Calculated properties

crystal & space group & case & functional & remark & result \\
\hline
amorphous InGaZnO4 of low density (4.75 g/cm³) & - & O atom (bonded to 1 In, 1 Ga and 1 Zn; 3.16 Å from the defect) at an O vacancy (charge 0; the missing O was bonded to 2 In and 1 Ga; nearest metals In at 1.5 Å, Ga at 1.7 Å, Zn at 2.5 Å, In at 2.7 Å and Ga at 3.0 Å) & r2SCAN meta-GGA & such values missed their lab check; a learned potential made the glass; includes a lasting rearrangement of the glass & C_Q(¹⁷O) 3.39 MHz; quadrupolar asymmetry 0.75 \\
reactant complex of the gas-phase abstraction Pt(CH3)3Cp + NH2 → Pt(CH2)(CH3)2Cp + NH3 & - & doublet & ωB97M-V//ωB97X-D3(BJ) & not checked against measurements & relative enthalpy ΔH at 298 K (isolated reactants taken as zero) -9.1 kJ/mol \\
Ta2N & P-31m & Br trapped at a vacancy of Ta, Br next to 7 Ta and 4 N, including the vacancy's formation, Br taken from Br2 gas, removed Ta referred to the pure element & RPBE on rescaled r2SCAN geometries & not checked against measurements & dissolution energy neglecting zero-point vibrations 4.46 eV; solution energy with zero-point vibrational energy (ZPVE) evaluated at the r2SCAN level 4.48 eV \\
monoclinic HfO2 & P21/c & Se on O's site, charge +3, spin 1/2, on the O site with 3 Hf at a mean 2.08 Å, about C1 symmetry, nucleus: O with 4 Hf at 2.11 to 2.27 Å, 2.89 Å from the atom with the most spin & HSE06 hybrid DFT & this charge is never the stable one & ¹⁷O isotropic hyperfine coupling constant -8.09 MHz; ¹⁷O anisotropic HFCC A_aniso (A∥ = A_iso + 2A_aniso) -3.06 MHz; nuclear quadrupole coupling constant of ¹⁷O -1.01 MHz; η_EFG 0.22; N↑ − N↓ in the atom's Voronoi cell 0.020 electrons; s-orbital spin population in the atom's PAW sphere 0.001 electrons \\
H2O2* dissociation to 2 OH* on Mo(110) pre-covered with 8.9 Cl atoms/nm² & - & 1.12 nm² cell & optB88-vdW//rev-vdW-DF2 & the same calculation in rev-vdW-DF2 missed its lab check on clean surfaces' barriers; the layer rearranges into a higher form than its reference, and a lower one may exist; the barrier may be too high, as the path starts above the reactants' lowest state; the saddle is mainly another motion than the bond's breaking & E_TS − E(separately adsorbed products) 5.59 eV \\
(110) RuAl with 4.0 Cl nm⁻² on its terrace & - & etch step *RuCl2 + *Cl → RuCl3(g) (the Ru is an adatom, and takes Cl from the terrace), 1.00 nm² cell & RPBE//r2SCAN+rVV10 & not checked against measurements; its electronic state is in doubt; r2SCAN+rVV10's magnetism here may be an artefact & reaction energy to the adsorbed products, before desorption 0.75 eV; reaction energy with the product kept adsorbed in its lowest-energy geometry found 0.45 eV \\
amorphous InGaZnO_x (In/Ga/Zn molar ratio 4/1/1) & - & O atom (bonded to 3 In and 1 Ga at 1.94 to 2.30 Å), defect-free, quenched sample 6 & LAK on r2SCAN geometries & such values missed their lab check; a learned potential made the glass & C_Q(¹⁷O) -2.28 MHz \\
alpha-aluminum(III) oxide & - & (C_O–Y_Al) defect complex, charge 0, spin 1, about C1 symmetry, nucleus: Y with 5 O at 2.06 to 2.33 Å and 1 C at 2.35 Å, part of the defect, 2.35 Å from the atom with the most spin & r2SCAN on HSE06 geometries & - & N↑ − N↓ in the atom's Voronoi cell 0.069 electrons \\
bare rutile TiO2(110) & - & ordered monolayer of the alcohol C18H38O (R-OH → RO* + H*, R = octadecyl, H* on a surface anion), 5.23 molecules per nm², 2 per cell & r2SCAN+rVV10 on rev-vdW-DF2 geometries & not checked against measurements; sensitive to the slab's thickness; not every molecule is bonded to the surface; protons moved, so the layer isn't quite the equation's product & energy of reaction per attached molecule starting from the unfunctionalised substrate and the gas (negative if downhill) -2.36 eV \\
amorphous InGaZnO_x (In/Ga/Zn molar ratio 2/1/1) & - & O atom (neighbours Ga at 1.98 Å (which has 3 O), In at 2.17 Å (5 O), Zn at 2.17 Å (3 O), In at 2.21 Å (6 O); 2.8 Å from the defect) at an O vacancy with one H 3.4 Å away (charge 0; as H on metal; the missing O was bonded to 3 In and 1 Zn; the metals nearest to the vacant site are Ga at 1.7 Å, In at 1.8 Å, In at 2.3 Å, Zn at 2.9 Å and In at 3.6 Å) & LAK on r2SCAN geometries & not checked against measurements; a learned potential made the glass; this form is never the stable one in HSE06 & contact hyperfine parameter for O-17 -79.0 MHz; smallest-magnitude principal component of the oxygen-17 hyperfine interaction -68.0 MHz; principal value of A(¹⁷O) with the second-largest magnitude -68.0 MHz; principal value of A(¹⁷O) with the largest magnitude -102 MHz \\
cubic NiGa & #221 & cleavage on the (110) plane, cut between atomic planes 2.03 Å apart, with Ni and Ga outermost on both sides & r2SCAN meta-GGA & - & broken-bond density 68.3 per nm²; longitudinal modulus along the plane normal 282 GPa \\
gallium monophosphide & - & (O_P–V_Ga) defect complex, charge 0, spin 1, about C3v symmetry, nucleus: Ga with 4 P at 2.36 to 2.37 Å, 4.6 Å from the atom with the most spin, mean of 6 alike & r2SCAN on HSE06 geometries & - & N↑ − N↓ in the atom's Voronoi cell -0.001 electrons \\
hydroxylated wurtzite ZnO(0001) (5.6 bridging OH/nm²) & - & surface O atom (bonded to H and Zn, and to Al of the adsorbate; 0.7 Å above the adsorbate-free surface's top heavy atom) beside reacted AlMe3 (split into C2H6Al (on O) and CH3 (on Zn)), coverage 0.92 per nm² & r2SCAN+rVV10 & the slab has an unscreened polarization field; other products may be lower & bond length d(O-H) 0.96 angstrom; bond length d(O-Zn) 1.99 angstrom; substrate–adsorbate bond distance d(O–Al) 1.82 angstrom \\
cubic trimolybdenum silicide & #223 & migration of the nitrogen interstitial, at the highest saddle for diffusion in three dimensions, N next to 1 Si and 3 Mo & r2SCAN meta-GGA & - & lower local-mode energy ħω_⊥ of nitrogen transverse to the path (frozen host) 58 meV; higher N vibrational frequency ħω normal to the jump path in a rigid host lattice 100 meV \\
reaction Al(C2H5)(dmap)* → Al(dmap)* + C2H5* on Al/Cu-terminated θ-CuAl2(101) & - & dmap: 1-dimethylamino-2-propoxide & rev-vdW-DF2 & this method missed its lab check & reaction barrier measured from the adsorbed reactant 0.92 eV \\
amorphous Ga-Zn-O with Ga:Zn = 1:1 & - & O atom (bonded to 2 Ga and 1 Zn at 1.83 to 1.98 Å) (the higher in coupling of 2 such), defect-free, quenched sample 6 & r2SCAN with semicore states & such values missed their lab check; a learned potential made the glass & C_Q(¹⁷O) 4.84 MHz \\